[DFT (LDA)] PdCoSn (#129): net magnetic moment = 0.3 μB/atom
[DFT (r2SCAN)] AuAg₂In₄ (#12): lowest optical phonon at the zone centre (negative if imaginary) = 43.75 cm⁻¹
[HSE06+D3] C₁₄H₈N₂Se₃ (#29), at 4 GPa: calculated smallest direct gap = 1.902 eV, hole mass (harmonic mean over directions) = 2.352 m_e
[DFT-PBEsol] Sn₃HgSTe₃ (#160): formation energy = -0.3 eV/atom